Calculated properties

| compound | case | functional | remark | result |
|---|---|---|---|---|
| O vacancy in amorphous In–Ga–Zn–O with a cation ratio In:Ga:Zn of 3:1:1 | mean across 3 O positions with 2 In/1 Ga/1 Zn coordination | HSE06 hybrid DFT | a learned potential made the glass; probably too shallow; leaves out levels buried in the valence band; some of its traps are shallow in r2SCAN, and may ionise in a larger cell | filled Kohn-Sham defect level relative to the conduction band minimum (charge 0) -0.69 eV |
| α-cristobalite SiO2(101) with 4.9 F per nm², after replacing 0.6 O per nm² by 2 F each | 1.63 nm² cell | r2SCAN+rVV10 | - | shift of the vacuum level from the unmodified surface (against the potential deep in the slab) 0.04 eV |
| a free-standing (001) film of 6 cation layers cut from polar orthorhombic (Pca21) HfO2 | polar axis c, at -1.5% biaxial strain, bare, faces named by its polarization as cut | one-shot HSE06 on r2SCAN+rVV10 orbitals and geometries | not checked against measurements; the film left that phase as it relaxed, and what it became depends on the search; the k-mesh can miss a band edge | ionisation energy (polarization's positive face) 8.36 eV; ionisation energy (polarization's negative face) 8.36 eV; electron affinity (polarization's positive face) 2.91 eV; electron affinity (polarization's negative face) 2.91 eV; theoretical band gap (counting any surface states) 5.44 eV |
| isolated neutral S–Tl diatomic system | lowest state found, E(AB) − E(A) − E(B) | scalar-relativistic LDA | not checked against measurements | interaction energy (0.7 Å apart) 623.0 eV; interaction energy (0.8 Å apart) 375.5 eV; interaction energy (0.9 Å apart) 229.7 eV |